{"compound": "dicobalt hexacarbonyl tert-butylacetylene adsorbed on W(110), with half a layer of O in threefold hollows (2×1)", "system": "undissociated, 0.59 molecules/nm²", "method": "r2SCAN+rVV10", "remark": "a bond of the surface opens", "shortest Co-W bond length between adsorbate and surface [angstrom]": 2.65, "shortest C-W bond length between adsorbate and surface [angstrom]": 2.11, "shortest O-W bond length between adsorbate and surface [angstrom]": 2.15, "largest C-O bond length change, adsorbed minus free molecule [angstrom]": 0.126, "largest Co-C bond length change, adsorbed minus free molecule [angstrom]": 0.094, "largest Δr(Co–Co) upon adsorption [angstrom]": 0.072}